Calculated properties

crystal, system, method, remark, result
"5-atom Cu cluster on TiN(111), with a full layer of O in the places of the next N, and H on one O in three", "lowest-energy geometry found, no chemical reaction with the support", DFT-PBEsol, the same calculation in r2SCAN+rVV10 missed its lab check; the intact adatom is only metastable; an idealized termination, energy released per atom when isolated adatoms aggregate into the cluster (positive if exothermic) 1.26 eV; E_detach (one atom to an isolated adatom) 1.98 eV
supported Mn_3 cluster on a single layer of WSe2, "lowest-energy geometry found, no chemical reaction with the support", r2SCAN+rVV10, this method missed its lab check, energy released per atom when isolated adatoms aggregate into the cluster (positive if exothermic) 0.77 eV; E_detach (one atom to an isolated adatom) 1.42 eV; E_b/n relative to isolated gas-phase atoms (positive = bound) 1.29 eV
2-atom copper nucleus on the clean distorted cubic TaN(100) surface, "lowest-energy geometry found, no chemical reaction with the support", RPBE, "the same calculation in r2SCAN+rVV10 missed its lab check; a soft, vacancy-free slab, unlike the real crystal", energy released per atom when isolated adatoms aggregate into the cluster (positive if exothermic) 0.23 eV; E_detach (one atom to an isolated adatom) 0.45 eV; energy per metal atom referenced to the bulk phase of the metal 1.09 eV; E_b/n relative to isolated gas-phase atoms (positive = bound) 1.95 eV
supported Ru_5 on the bare CoSi2(111) surface terminated by the Si-Co-Si trilayer, "lowest-energy geometry found, no chemical reaction with the support", r2SCAN+rVV10, this method missed its lab check; the flat form isn't level, energy released per atom when isolated adatoms aggregate into the cluster (positive if exothermic) -0.65 eV; E_detach (one atom to an isolated adatom) -1.65 eV; energy per metal atom referenced to the bulk phase of the metal 0.38 eV; E_b/n relative to isolated gas-phase atoms (positive = bound) 6.29 eV
magnesium cluster (n = 6) on a bare alpha-phase Al2O3(0001) substrate, "lowest-energy geometry found, no chemical reaction with the support", DFT-PBEsol, the same calculation in r2SCAN+rVV10 missed its lab check; the flat form isn't level, energy released per atom when isolated adatoms aggregate into the cluster (positive if exothermic) 0.38 eV; E_detach (one atom to an isolated adatom) 0.25 eV; energy per metal atom referenced to the bulk phase of the metal 0.04 eV; E_b/n relative to isolated gas-phase atoms (positive = bound) 1.67 eV; fragmentation energy into adsorbed clusters of 4 and 2 atoms 1.03 eV; fragmentation energy into adsorbed clusters of 3 and 3 atoms -0.24 eV
Sb4 cluster adsorbed on clean AlN(10-10), "lowest-energy geometry found, no chemical reaction with the support", HSE06+D3(BJ)//r2SCAN+rVV10, the same calculation in r2SCAN+rVV10 missed its lab check, energy released per atom when isolated adatoms aggregate into the cluster (positive if exothermic) 0.97 eV; E_b/n relative to isolated gas-phase atoms (positive = bound) 3.50 eV; fragmentation energy into adsorbed clusters of 2 and 2 atoms 0.78 eV
a 4-atom In cluster on Al(111), "lowest form found, unreacted with the surface", RPBE, "the same calculation in r2SCAN+rVV10 missed its lab check; a larger cell may hold a lower, longer shape", energy released per atom when isolated adatoms aggregate into the cluster (positive if exothermic) 0.11 eV; E_detach (one atom to an isolated adatom) 0.19 eV; E_b/n relative to isolated gas-phase atoms (positive = bound) 2.03 eV; fragmentation energy into adsorbed clusters of 2 and 2 atoms 0.26 eV
Mo 2-atom cluster on α-cristobalite SiO2(101) with 4.9 F per square nanometre, "lowest-energy geometry found, no chemical reaction with the support", rev-vdW-DF2, the same calculation in r2SCAN+rVV10 missed its lab check; rests on an intact structure that is metastable against reacting with the surface; a cluster changed between flat and heaped in this method, energy released per atom when isolated adatoms aggregate into the cluster (positive if exothermic) 2.19 eV; E_detach (one atom to an isolated adatom) 4.37 eV